{"compound": "HfF4 on a-SiO2 with 4.1 F per nm²", "system": "molecularly adsorbed at 0.69 per nm²", "method": "ωB97M-V//r2SCAN+rVV10", "remark": "not checked against measurements; one small patch, and a learned potential made the glass; the surface is metastable, as it has a lower form", "Ead (negative values indicate attraction to the surface) [eV]": -0.77}
{"compound": "SiF2 adsorbed on Si(100)-(2×1), with one OH and one H on each dimer, and every OH on the same side of the row", "system": "coverage 0.85 per nm², intact", "method": "r2SCAN+rVV10 in VASP", "remark": "not checked against measurements; at best metastable, as a reacted form is lower in r2SCAN+rVV10", "Ead (negative values indicate attraction to the surface) [eV]": -1.05}
{"compound": "W(NtBu)2(NMe2)2 adsorbed on β-Si3N4(0001) with 6.0 NH2 and 6.0 NH per nm²", "system": "molecularly adsorbed at 0.67 per nm²", "method": "HSE06-D3//r2SCAN+rVV10", "remark": "not checked against measurements", "Ead (negative values indicate attraction to the surface) [eV]": -0.91}
{"compound": "HCl adsorbed on chlorinated rutile TiO2(110), with 2.6 terminal Cl and 2.6 bridging Cl per nm²", "system": "coverage 0.87 per nm², intact", "method": "RPA@PBEsol//r2SCAN+rVV10", "remark": "not checked against measurements; depends on the slab's thickness", "Ead (negative values indicate attraction to the surface) [eV]": -0.39}
{"compound": "BCl3 adsorbed on bare Rh(111)", "system": "coverage 1.01 per nm², intact", "method": "rev-vdW-DF2", "remark": "the same calculation in r2SCAN+rVV10 missed its lab check; at best metastable, as a reacted form is lower in r2SCAN+rVV10", "Ead (negative values indicate attraction to the surface) [eV]": -1.42}
{"compound": "TiCl4 adsorbed on bare monoclinic HfO2(001)", "system": "coverage 0.95 per nm², intact", "method": "HSE06-D3//r2SCAN+rVV10", "remark": "not checked against measurements; the surface is metastable, as it has a lower form; at best metastable, as a reacted form is lower in r2SCAN+rVV10", "Ead (negative values indicate attraction to the surface) [eV]": -3.27}
{"compound": "tricarbonyl(2,3-dimethylbutadiene)ruthenium adsorbed on bare W(110)", "system": "coverage 0.88 per nm², intact", "method": "vdW-DF2", "remark": "the same calculation in r2SCAN+rVV10 missed its lab check; at best metastable, as a reacted form is lower in r2SCAN+rVV10", "Ead (negative values indicate attraction to the surface) [eV]": -2.40}
{"compound": "cyclo[CH2CH2CH2CHCH] adsorbed on Ru(10-15)", "method": "optB88-vdW//rev-vdW-DF2", "remark": "the same calculation in rev-vdW-DF2 missed its lab check", "adsorption energy, with more negative values meaning stronger binding [eV]": -1.91, "formation energy referenced to gas-phase CH4 and H2 [eV]": 2.89}
{"compound": "OH adsorbed on bare Ta(110)", "system": "coverage 0.81 per nm², intact", "method": "RPA@PBEsol//r2SCAN+rVV10", "remark": "not checked against measurements; at best metastable, as a reacted form is lower in r2SCAN+rVV10", "Ead (negative values indicate attraction to the surface) [eV]": -4.79}
{"compound": "(3-dimethylaminopropyl)dimethylindium adsorbed on bare Cu(111)", "system": "molecularly adsorbed at 1.14 per nm²", "method": "r2SCAN+rVV10", "remark": "this method missed its lab check; partly dissociated, with a bond stretched by over 18%; at best metastable, as a reacted form is lower in r2SCAN+rVV10", "Ead (negative values indicate attraction to the surface) [eV]": -1.39}
{"compound": "H2S on clean Mo(110)", "system": "molecularly adsorbed at 0.89 per nm²", "method": "RPBE", "remark": "the same calculation in r2SCAN+rVV10 missed its lab check; at best metastable, as a reacted form is lower in r2SCAN+rVV10", "Ead (negative values indicate attraction to the surface) [eV]": -0.64}
{"compound": "Ir(MeCp)(cod) adsorbed on Ir(111) precovered with 5.6 NH per nm²", "system": "1.61 nm² cell, cod: 1,5-cyclooctadiene", "method": "rev-vdW-DF2", "remark": "this method missed its lab check on clean surfaces; the layer has a lower arrangement that the search missed; the search may have missed a lower arrangement of the layer", "adsorption energy, with more negative values meaning stronger binding [eV]": -1.08}
{"compound": "CH3I on Al-terminated Al3Ta(110)", "method": "optB88-vdW//rev-vdW-DF2", "remark": "the same calculation in rev-vdW-DF2 missed its lab check", "adsorption energy, with more negative values meaning stronger binding [eV]": -0.51, "formation energy (gas-phase references: CH4, HI, H2) [eV]": 0.13}
{"compound": "Ru(EtCp)2 adsorbed on Si0.5Ge0.5(100)-(2×1), with one H on each dimer atom", "system": "molecularly adsorbed at 0.82 per nm²", "method": "r2SCAN+rVV10", "remark": "not checked against measurements; one random arrangement of the alloy", "Ead (negative values indicate attraction to the surface) [eV]": -0.64}
{"compound": "Al(N(CH3)2)Cl2 adsorbed on Al-terminated θ-CuAl2(001)", "method": "rev-vdW-DF2", "remark": "this method missed its lab check", "adsorption energy, with more negative values meaning stronger binding [eV]": -2.28, "formation energy w.r.t. Al(s) + CH4(g) + NH3(g) + HCl(g) + H2(g) [eV]": -2.82}
{"compound": "acetone adsorbed on bare α-Al2O3(0001)", "system": "molecularly adsorbed at 0.73 per nm²", "method": "ωB97M-V//r2SCAN+rVV10", "Ead (negative values indicate attraction to the surface) [eV]": -1.72}